DFT results

monoclinic SnGeSc2Te5 (#8) by GGA-PBE (remark: doubtful: the cell and its end members may not have kept one structure) -> energy of mixing from Ge2Sc2Te5 and Sn2Sc2Te5 in the Cm structure 3.564 meV/atom